Cu₃CaSi₂ (space group P6/mmm, #191); HSE06; theoretical band gap: 0.0 eV
Sb₂GaP₂As (space group Imm2, #44); PBEsol; theoretical band gap: 0.0 eV
TiVGe2 (space group Pmm2), -3% biaxial strain in the (100) plane; PET-OMAD-S (machine-learned potential); average volume per atom: 15 A^3/atom
AlCo₅ (space group P4/mmm, #123); HSE06; theoretical band gap: 0.0 eV